DFT results

| Compound | Case | Theory | Remark | Result |
|---|---|---|---|---|
| Si-for-W substitution at the (114)[1-10] symmetric tilt grain boundary in WSi2 with the C11b structure | one antisite atom per 0.82 nm² | r²SCAN | not checked against measurements; the antisite atom relaxes over 1 Å off that site | ΔE_seg for the lowest-energy segregation site, bulk WSi2 substitutional reference (negative = attractive) -3.03 eV |
| S substituting for W at the coincidence interface of tetragonal WSi2(110) with Si-terminated 3C-SiC(111) | substituting on the most compressed W site, one solute atom per 0.71 nm², matched at 4:9 surface cells, rotated by 0.2°, SiC strained by -1.7% and -2.5% | r²SCAN | not checked against measurements; an idealized interface, with no sites tried inside the SiC | solute binding energy relative to a substitutional site in bulk WSi2, negative if bound -2.71 eV |
| C substituting for Si at the coincidence interface of tetragonal WSi2(110) with Ti-terminated TiN(111) | substituting on the most compressed Si site, one solute atom per 0.71 nm², matched at 4:9 surface cells, rotated by 0.2°, TiN strained by 1.2% and 0.4% | r²SCAN | not checked against measurements; an idealized interface, with no sites tried inside the TiN | solute binding energy relative to a substitutional site in bulk WSi2, negative if bound -1.58 eV |